First-principles data

According to Boltzmann equation in r²SCAN, phenacite (beryllium orthosilicate) (temperature: 300, grain: 1000) has an isotropic average of the lattice thermal conductivity tensor at room temperature (Boltzmann transport, r2SCAN meta-GGA) of 60.85 W m⁻¹ K⁻¹, a lattice contribution to the thermal conductivity along the least conducting axis at room temperature, calculated by solving the BTE with the r²SCAN functional of 50.90 W m⁻¹ K⁻¹, a r2SCAN Boltzmann-transport lattice thermal conductivity anisotropy (highest/lowest direction) at room temperature of 1.59, a ⟨Γ/ω⟩ (phonon BTE, r2SCAN, 300 K) of 0.31 %, a wave-like tunneling fraction of the lattice thermal conductivity at room temperature from the Boltzmann transport equation with r2SCAN of 1.44 % and a κ<sub>l</sub>,avg at room temperature and grain size d = 1000 nm from r²SCAN Boltzmann transport calculations of 47.79 W m⁻¹ K⁻¹.
According to HSEsol, HfMg<sub>3</sub>N<sub>5</sub>Ta (P-1) has a volume per atom of 10.5 Å³/atom.
At the r2SCAN level, AlSi<sub>2</sub> (I4<sub>1</sub>/amd) (spin-orbit: if heavy) shows an ω<sub>log</sub> (r2SCAN, with any SOC correction) of 16.7 meV, a clean-limit λ<sub>L</sub> (r2SCAN, SOC-corrected where applicable) of 52 nm, a ξ<sub>clean</sub> (r²SCAN, incl. spin-orbit coupling correction, if any) of 1286 nm and a λ<sub>ep</sub>⟨(ħω)²⟩ in r²SCAN, including any correction for spin–orbit coupling of 332 meV².
When NaNbO3 (Pbcm) is measured, the band gap is 3.4 eV (photoconductivity). According to DD-r²SCANH with spin-orbit coupling, P-phase sodium niobium oxide (Pbcm) has a computed band gap E<sub>g</sub> of 4.53 eV.
At the PBEsol level, CaLaTe<sub>4</sub>Y<sub>2</sub> (P4/mmm) (wavelength: 555, thickness: 200) shows a smallest principal plasma frequency ħω_p of 4.70 eV, an E<sub>p</sub>,mid/E<sub>p</sub>,max of the three principal plasma energies of 1, a reflectance (555 nm) of 16 %, a Q<sub>LSP</sub> (−ε′/ε″) at 555 nm of 0.00, a L* of 47 and a CIE a* of 0.00.
In the lab, MgMoO4 (C2/m) shows a formation enthalpy of -1401.2 kJ/mol (298 K). According to HSE06, magnesium molybdate (MgMoO<sub>4</sub>) (P-1) has a formation energy per atom of -2.28 eV/atom.
At the r2SCAN level, the (110) surface of Ba2AgScO4 (P4/mmm) shows a surface formation energy of 0.84 J m⁻².
At the Boltzmann equation in r²SCAN+U, with Au's mass set to 107.9 level, AuCo<sub>2</sub>CuO<sub>4</sub> (P-6m2) (temperature: 300, mass of: Au, mass: 107.9) shows an average lattice thermal conductivity at room temperature (BTE, r2SCAN+U) with the atomic mass of one element changed of 76.54 W m⁻¹ K⁻¹, a phonon thermal conductivity κ<sub>ph</sub> in the best heat-conducting direction at room temperature with the mass of one atomic species altered (Boltzmann transport, r2SCAN with a Hubbard U correction) of 88.00 W m⁻¹ K⁻¹, a κ<sub>lat</sub> along the lowest-conductivity axis (T = 300 K, BTE, r²SCAN+U, mass of one atomic species changed) of 53.63 W m⁻¹ K⁻¹, a lattice thermal conductivity anisotropy ratio κ<sub>max</sub>/κ<sub>min</sub> at room temperature (BTE, r2SCAN+U, one element's mass changed) of 1.64, a mean lattice thermal conductivity κ<sub>l</sub> at room temperature with all elements monoisotopic and one assigned a different mass (Boltzmann transport, r2SCAN with a Hubbard U) of 77.56 W m⁻¹ K⁻¹ and a mean relative phonon linewidth at room temperature (BTE, r2SCAN+U, one element's mass changed) of 1.32 %.